First-principles data

r²SCAN+D3(BJ)-ATM run on Ag2BaSe3Sr (space group Cm) (remark: doubtful: it includes the strain energy of another functional's geometry) finished: alloy formation enthalpy from the C2/m parent compounds Ba2Ag2Se3 and Sr2Ag2Se3 = 9.058 meV per atom